Computed values

compound	space group	system	method	remark	surface energy [J m-2]
TaMn6Pd	Amm2	(211) surface	DFT-r2SCAN	-	1.83
(012)-oriented monoclinic Na4CdO3 surface	P2_1/c, monoclinic	-	r2SCAN+rVV10	-	0.72
(110)-oriented lanthanum zirconate pyrochlore surface	-	-	DFT-r2SCAN	-	1.34
(112)-oriented monoclinic Cr2Mn3H5 surface	C2/m, monoclinic	-	DFT-r2SCAN	-	1.32
(10-11)-oriented rhombohedral silver indium sulfide surface	R-3m, rhombohedral	-	DFT-r2SCAN	may be polar	0.49
(210)-oriented orthorhombic CsCuHfS3 surface	Pnma, orthorhombic	-	DFT-r2SCAN	-	0.44
(110)-oriented monoclinic Cs3SiTe3 surface	C2/m, monoclinic	-	DFT-r2SCAN	-	0.19
K3Na3Ba2Sr4Ir18Ge18	Cmm2	(001) surface	DFT-r2SCAN	-	0.15
β-KSiH3	Pnma	(001) surface	DFT-r2SCAN	-	0.20
(10-13)-oriented trigonal Tl4In2Se5 surface	P31m, trigonal	-	r2SCAN+rVV10	-	0.42
(121)-oriented orthorhombic Mn3B4 surface	Immm, orthorhombic	-	DFT-r2SCAN	-	2.21
(10-11)-oriented hexagonal Sc2Zr3S5 surface	P-6m2, hexagonal	-	r2SCAN+rVV10	-	1.63
(101)-oriented triclinic Cu7Ge8Sb5S24 surface	P1, triclinic	-	r2SCAN+rVV10	may be polar	0.42
(20-1)-oriented monoclinic GaAl2V3O12 surface	C2, monoclinic	-	DFT-r2SCAN	-	0.98
(11-26)-oriented rhombohedral ZrCo3 surface	R-3m, rhombohedral	-	DFT-r2SCAN	-	2.30
(60-1)-oriented monoclinic iron ditelluride surface	C2/m, monoclinic	-	r2SCAN+rVV10	-	0.37
(0001)-oriented hexagonal CoNi6Ga surface	P-6m2, hexagonal	-	DFT-PBEsol	-	1.93
B2 FeCo	Pm-3m	(210) surface	DFT-r2SCAN	-	2.92
(221)-oriented L12 FeNi3 surface	Pm-3m, cubic	-	DFT-r2SCAN	-	2.52
monoclinic Cd2(SeO3)(SeO4)	Cm, monoclinic	(010) slab	DFT-r2SCAN	-	0.47
(21-1)-oriented monoclinic Fe3Ni2 surface	C2/m, monoclinic	-	DFT-PBEsol	-	2.45
Ta5CN4	P-6m2	(20-23) surface	DFT-r2SCAN	-	3.00
(101)-oriented tetragonal Mn4CoGe surface	P4_2/mmc, tetragonal	-	DFT-r2SCAN	perhaps lowered by a distortion	1.46
(001)-oriented orthorhombic titanium(III) oxide surface	Immm, orthorhombic	-	DFT-r2SCAN	-	1.27
(101)-oriented tetragonal AgInSn2As4 surface	I-4, tetragonal	-	r2SCAN+rVV10	-	0.71
sellaite (magnesium fluoride)	-	(110) slab	r2SCAN+rVV10	-	0.90
ZrSi2O6	P-31m	(21-30) surface	DFT-r2SCAN	-	1.62
(201)-oriented orthorhombic PbHfF6 surface	Cmme, orthorhombic	-	DFT-r2SCAN	-	0.39
(103)-oriented tetragonal Na2CdZnBr4 surface	I-42m, tetragonal	-	DFT-r2SCAN	-	0.02
Mn2IrAl	P4/mmm	(112) surface	DFT-r2SCAN	-	1.71
(01-15)-oriented rhombohedral SrNi4O8 surface	R-3m, rhombohedral	-	DFT-r2SCAN	may be polar	0.87
(101)-oriented tetragonal MnRu2O6 surface	P4_2/mnm, tetragonal	-	DFT-r2SCAN	-	1.81